DFT results

With HSE06 hybrid DFT, we obtain for a S<sub>O</sub> center in trigonal YOF (remark: a charge may not be stable; the carriers may be the host's own; the host's gap may be too narrow) an ε(-/0) − E<sub>v</sub> of 6.05 eV, an E<sub>c</sub> − ε(-/0) of 0.57 eV, an ε(2-/-) − E<sub>v</sub> of 6.18 eV, an E<sub>c</sub> − ε(2-/-) of 0.45 eV, an ε(3-/2-) − E<sub>v</sub> of 6.45 eV and an E<sub>c</sub> − ε(3-/2-) of 0.18 eV.

Calculations on a Sb<sub>Hf</sub> center in HfSiO<sub>4</sub> (No. 141) with r2SCAN with HSE06 band edges + a polaron self-interaction correction (remark: may be too deep; a charge may not be stable; the host's gap may be too narrow; this method missed its lab check) yield an ε(0/+) − E<sub>v</sub> of 3.14 eV, an E<sub>c</sub> − ε(0/+) of 4.11 eV, an ε(-/0) − E<sub>v</sub> of 3.27 eV and an E<sub>c</sub> − ε(-/0) of 3.98 eV.

With HSE06 hybrid DFT, we obtain for F on O's site in α-quartz SiO2 (P3221) (net spin 0 μB at charge +1 and 1 μB at charge 0) (remark: one charge is never the lowest (negative U)) an ε(0/+) − E<sub>v</sub> of 5.48 eV and an E<sub>c</sub> − ε(0/+) of 2.34 eV.

Calculations on a Fe<sub>In</sub> center in zinc blende InAs (No. 216) with HSE06 hybrid DFT (remark: spin-orbit coupling matters here, and is left out; less sure for a partly filled d or f shell; this method missed its lab check) yield an ε(-/0) − E<sub>v</sub> of 0.29 eV and an E<sub>c</sub> − ε(-/0) of 0.13 eV.

With r2SCAN+rVV10, we obtain for W adsorbed on free-standing single-layer 2H-MoS<sub>2</sub> (remark: the same atoms are lower as another defect; such values missed their lab check) an ε(-/0) − E<sub>v</sub> of 1.73 eV, an E<sub>c</sub> − ε(-/0) of 0.04 eV and a vacuum-referenced (0/-1) charge transition level of -4.43 eV.

With PBEsol on r2SCAN geometries, we obtain for an extra Zn atom in organosilicate glass (SiCOH) with CH<sub>2</sub> as a quarter of its bridges (mean over cells' lowest sites) (remark: not checked against measurements; the glass is a bond-switching model) an ε(0/2+) − E<sub>v</sub> of 1.19 eV.

Calculations on an O<sub>i</sub> center in alpha-Al<sub>2</sub>O<sub>3</sub> (net spin 1 μB at charge -1 and 0 μB at charge -2) with HSE06 hybrid DFT (remark: one charge is never the lowest (negative U)) yield an ε(2-/-) − E<sub>v</sub> of 3.83 eV and an E<sub>c</sub> − ε(2-/-) of 4.28 eV.

Calculations on a C<sub>i</sub> center in rutile MgF<sub>2</sub> with G0W0@r2SCAN + r2SCAN relaxation energies (remark: a lower state may be missing; an unsure finite-size correction; the host's gap may be too narrow; not converged with the cell's size; not checked against measurements) yield an ε(2+/4+) − E<sub>v</sub> of 3.58 eV.

Calculations on the (V<sub>O</sub> + V<sub>O</sub>) complex in rhombohedral AlLaO<sub>3</sub> (No. 167) (in its lowest form at each charge) with DD-r2SCAN (remark: not checked against measurements) yield an ε(0/+) − E<sub>v</sub> of 4.51 eV.

Calculations on a C<sub>i</sub> center in 3C-SiC (No. 216) (in its lowest form at each charge) with DD-r2SCAN (remark: the spin is unsure; not checked against measurements) yield an ε(0/+) − E<sub>v</sub> of 1.77 eV, a dε(+1/0)/dP, referenced to the VBM of 8 meV/GPa and a pressure dependence of the (+1/0) level depth below E<sub>C</sub>, d(E<sub>C</sub> − E<sub>T</sub>)/dP of -10 meV/GPa.

Calculations on N substitutional at the O site of freestanding single-layer BiOCl with dielectric-dependent range-separated hybrid r2SCAN (remark: such values missed their lab check) yield an ε(-/2+) − E<sub>v</sub> of 1.58 eV, an E<sub>c</sub> − ε(-/2+) of 3.36 eV and a vacuum-referenced (+2/-1) charge transition level of -7.23 eV.

Calculations on adsorbed Sb atom (Sb_ad) on free-standing monolayer 1T-PtS<sub>2</sub> with rev-vdW-DF2 (remark: such values missed their lab check) yield an ε(+/2+) − E<sub>v</sub> of -0.48 eV, an E<sub>c</sub> − ε(+/2+) of 2.24 eV, a vacuum-referenced (+2/+1) charge transition level of -7.05 eV, an ε(0/+) − E<sub>v</sub> of 0.22 eV, an E<sub>c</sub> − ε(0/+) of 1.54 eV and a vacuum-referenced (+1/0) charge transition level of -6.34 eV.

With r2SCAN with HSE06 band edges, we obtain for an As<sub>Si</sub> center in α-Si<sub>3</sub>N<sub>4</sub> (No. 159) (on the 6c site with 4 N neighbours at a mean 1.74 Å) (remark: an unsure finite-size correction; the host's gap may be too narrow; this method missed its lab check) an ε(3-/-) − E<sub>v</sub> of 5.22 eV and an E<sub>c</sub> − ε(3-/-) of 0.92 eV.

Calculations on a Cl<sub>Si</sub> center in c-Si (net spin 1 μB at charge +2 and 0 μB at charge +1) with HISS (remark: the spin is unsure; may be a broken-symmetry spin state; this method missed its lab check) yield an ε(+/2+) − E<sub>v</sub> of 0.27 eV and an E<sub>c</sub> − ε(+/2+) of 1.15 eV.

With DD-RSH-CAM, we obtain for Ag on Ga's site in CuAu-ordered GaAlAs2 (P-4m2) (an ordered alloy) (remark: less sure for a partly filled d or f shell; a charge may not be stable) an ε(0/+) − E<sub>v</sub> of 0.09 eV and an E<sub>c</sub> − ε(0/+) of 1.94 eV.

Calculations on interstitial Fe in h-BN (P63/mmc) with HSE06 hybrid DFT (remark: a lower state may be missing; less sure for a partly filled d or f shell; the host's gap may be too narrow; this method missed its lab check) yield an ε(+/2+) − E<sub>v</sub> of 0.93 eV, an E<sub>c</sub> − ε(+/2+) of 4.58 eV, an ε(0/+) − E<sub>v</sub> of 3.37 eV and an E<sub>c</sub> − ε(0/+) of 2.14 eV.

With HSE06 hybrid DFT, we obtain for the adsorbed Ti atom on suspended monolayer GeS with the puckered, black-phosphorus-like structure (remark: the same atoms are lower as another defect; such values missed their lab check) an ε(+/2+) − E<sub>v</sub> of 0.24 eV, an E<sub>c</sub> − ε(+/2+) of 2.22 eV, a vacuum-referenced (+2/+1) charge transition level of -5.35 eV, an ε(0/+) − E<sub>v</sub> of 0.85 eV, an E<sub>c</sub> − ε(0/+) of 1.60 eV and a vacuum-referenced (+1/0) charge transition level of -4.74 eV.

With DD-RSH-CAM, we obtain for a Ge<sub>As</sub> center in AlIn<sub>3</sub>As<sub>4</sub> (No. 215) (an ordered alloy) (remark: not converged with the cell's size; spin-orbit coupling matters here, and is left out; this method missed its lab check) an ε(-/0) − E<sub>v</sub> of 0.20 eV and an E<sub>c</sub> − ε(-/0) of 0.95 eV.

With HSE06 hybrid DFT, we obtain for substitutional Sn on the Se site in freestanding 2H-WSe<sub>2</sub> monolayer (remark: such values missed their lab check) an ε(2-/-) − E<sub>v</sub> of 2.21 eV, an E<sub>c</sub> − ε(2-/-) of -0.13 eV and a vacuum-referenced (-1/-2) charge transition level of -3.26 eV.

With HSE06 hybrid DFT, we obtain for substitutional N at the O site in low-density amorphous InGaZnO<sub>4</sub> (ρ = 4.75 g/cm³) (at an O site originally bonded to Ga at 1.83 Å, Ga at 1.85 Å, Zn at 1.90 Å) (remark: a learned potential made the glass; not checked against measurements, and a related check on crystals missed; one site in one model; includes a lasting rearrangement of the glass) an ε(-/+) − E<sub>v</sub> of 1.72 eV.

With DD-RSH-CAM, we obtain for Y on Ge's site in α-quartz GeO2 (P3121) (remark: not converged with the cell's size; the host's gap may be too wide; this method missed its lab check) an ε(0/3+) − E<sub>v</sub> of 3.56 eV and an E<sub>c</sub> − ε(0/3+) of 5.10 eV.

With DD-RSH-CAM, we obtain for a P<sub>O</sub> center in polar orthorhombic ZrO<sub>2</sub> (on the 4a site with 3 Zr + 1 O neighbours at a mean 2.23 Å) (remark: this method missed its lab check) an ε(+/3+) − E<sub>v</sub> of 3.63 eV, an E<sub>c</sub> − ε(+/3+) of 2.84 eV, an ε(-/+) − E<sub>v</sub> of 3.94 eV and an E<sub>c</sub> − ε(-/+) of 2.53 eV.

Calculations on interstitial O next to interstitial O in cubic Y2O3 (Ia-3) (in its lowest form at each charge) with HSE06 hybrid DFT (remark: the pair may not be bound; not checked against measurements) yield an ε(+/2+) − E<sub>v</sub> of 0.41 eV, a dε(+2/+1)/dP, referenced to the VBM of -14 meV/GPa and a pressure dependence of the (+2/+1) level depth below E<sub>C</sub>, d(E<sub>C</sub> − E<sub>T</sub>)/dP of 43 meV/GPa.

Calculations on interstitial H in trigonal Te (P3121) with HSE06 hybrid DFT (remark: an unsure finite-size correction; spin-orbit coupling matters here, and is left out; a charge may not be stable; this method missed its lab check) yield an ε(0/+) − E<sub>v</sub> of 0.56 eV, an E<sub>c</sub> − ε(0/+) of 0.16 eV, an ε(-/0) − E<sub>v</sub> of 0.59 eV and an E<sub>c</sub> − ε(-/0) of 0.13 eV.

With r2SCAN with HSE06 band edges, we obtain for a W<sub>Sc</sub> center in cubic Sc<sub>2</sub>O<sub>3</sub> (on the 8a site with 6 O neighbours at a mean 2.12 Å) (remark: spin-orbit coupling matters here, and is left out; less sure for a partly filled d or f shell; the host's gap may be too narrow) an ε(-/0) − E<sub>v</sub> of 5.19 eV and an E<sub>c</sub> − ε(-/0) of 0.50 eV.

With r2SCAN meta-GGA, we obtain for Mn on Zn's site in wurtzite ZnO (P63mc) (in its lowest form at each charge) (remark: one charge would lose its carrier to a band; not checked against measurements) an ε(+/2+) − E<sub>v</sub> of -0.18 eV, a dε(+2/+1)/dP, referenced to the VBM of -21 meV/GPa and a pressure dependence of the (+2/+1) level depth below E<sub>C</sub>, d(E<sub>C</sub> − E<sub>T</sub>)/dP of 31 meV/GPa.

Calculations on As on O's site in monoclinic HfO2 (P21/c) (in its lowest form at each charge) with r2SCAN meta-GGA (remark: not checked against measurements) yield an ε(-/+) − E<sub>v</sub> of 2.74 eV, a dε(+1/-1)/dP, referenced to the VBM of -5 meV/GPa and a pressure dependence of the (+1/-1) level depth below E<sub>C</sub>, d(E<sub>C</sub> − E<sub>T</sub>)/dP of 10 meV/GPa.

Calculations on interstitial Au in wurtzite GaN (P63mc) with DD-RSH-CAM + a hydrogenic model with r2SCAN's band mass (remark: a lower state may be missing; spin-orbit coupling matters here, and is left out; less sure for a partly filled d or f shell; this method missed its lab check) yield an ε(0/+) − E<sub>v</sub> of 3.61 eV and an E<sub>c</sub> − ε(0/+) of 0.03 eV.

Calculations on an added Ir atom in a-SiO<sub>2</sub> (mean over cells' lowest sites) with PBEsol on r2SCAN geometries (remark: not checked against measurements; a learned potential made the glass; inside a band) yield an ε(2+/3+) − E<sub>v</sub> of -0.64 eV.

Calculations on a Pt<sub>i</sub> center in ZB InP with DD-RSH-CAM (remark: a lower state may be missing; spin-orbit coupling matters here, and is left out; less sure for a partly filled d or f shell; this method missed its lab check) yield an ε(0/+) − E<sub>v</sub> of 0.42 eV and an E<sub>c</sub> − ε(0/+) of 1.03 eV.

With DD-RSH-CAM, we obtain for a C<sub>Ta</sub> center in B-Ta<sub>2</sub>O<sub>5</sub> (remark: this method missed its lab check) an ε(2+/3+) − E<sub>v</sub> of 1.52 eV and an E<sub>c</sub> − ε(2+/3+) of 4.14 eV.

With r2SCAN with HSE06 band edges, we obtain for a Ga<sub>Pb</sub> center in tetragonal TiPbO<sub>3</sub> (remark: the host's gap is unsure; this method missed its lab check) an ε(-/+) − E<sub>v</sub> of 2.05 eV and an E<sub>c</sub> − ε(-/+) of 1.00 eV.